Calculated properties

isolated Pd adatom at the B-type step (triangular microfacet) on Pt(111) by transition-state theory on RPBE with PBEsol's prefactor (remark: the same calculation in r2SCAN+rVV10 missed its lab check on barriers; the program warned about an electronic state) => rate per path of hopping along the step's foot (25 °C) 800000 s⁻¹, rate per path of hopping along the step's foot (100 °C) 1.5e+07 s⁻¹, rate per path of hopping along the step's foot (250 °C) 4.4e+08 s⁻¹, rate per path of hopping along the step's foot (400 °C) 2.8e+09 s⁻¹
lone nickel adatom at a close-packed Ni(100) step by transition-state theory on r2SCAN+rVV10 with RPBE's prefactor (remark: this method missed its lab check on barriers) => rate per path of hopping along the step's foot (25 °C) 9100 s⁻¹, rate per path of hopping along the step's foot (100 °C) 510000 s⁻¹, rate per path of hopping along the step's foot (250 °C) 5e+07 s⁻¹, rate per path of hopping along the step's foot (400 °C) 6.3e+08 s⁻¹
isolated Pd adatom on Ir(111) at an A step (square microfacet) by transition-state theory on r2SCAN+rVV10 (remark: this method missed its lab check on barriers) => rate per path of hopping along the step's foot (25 °C) 40 s⁻¹, rate per path of hopping along the step's foot (100 °C) 6900 s⁻¹, rate per path of hopping along the step's foot (250 °C) 2.4e+06 s⁻¹, rate per path of hopping along the step's foot (400 °C) 6.2e+07 s⁻¹
isolated Zr adatom at the B-type step (triangular microfacet) on Pd(111) by transition-state theory on r2SCAN+rVV10 with PBEsol's prefactor (remark: this method missed its lab check on barriers; the adatom is metastable, as it's lower once it enters or rearranges the surface; the slab's magnetism may be an artefact) => rate per path of hopping along the step's foot (25 °C) 80000 s⁻¹, rate per path of hopping along the step's foot (100 °C) 2.4e+06 s⁻¹, rate per path of hopping along the step's foot (250 °C) 1.2e+08 s⁻¹, rate per path of hopping along the step's foot (400 °C) 1e+09 s⁻¹